{"compound": "cubic ZnSe", "system": "Er substituting for Zn (Er(Zn))", "method": "r2SCAN", "net atomic charge of Er from Bader analysis, defect charge state +1 [e]": 1.86}
{"compound": "tetragonal BaTiO3", "space_group": "P4mm", "system": "Er on Ba's site", "method": "r2SCAN", "remark": "the perfect host is probably unstable at 0 K", "net atomic charge of Er from Bader analysis, defect charge state +1 [e]": 2.22}